{"formula": "K2ThI2Br4", "sg": "C2/m", "xc": "HSE06+D3(BJ)", "remark": "doubtful: the cell and its end members may not have kept one structure", "excess enthalpy over a mechanical mixture of P-31m K2ThI6 and P-31m K2ThBr6 [meV atom⁻¹]": 1.820}